Si, Sb_Si-Se_Si, charge 0, spin 1/2, about C3v symmetry, nucleus: Se with 3 Si at 2.42 Å, part of the defect, 2.42 Å from the atom with the most spin by PBEsol on HSE06 geometries (remark: probably depends on the cell's size; the isotropic part lacks core polarization; in a test radical the isotropic part was over 25% off the all-electron value) → selenium-77 isotropic hfcc 529 MHz, axial part b of the ⁷⁷Se hyperfine interaction (A∥ = a_iso + 2b) 10.9 MHz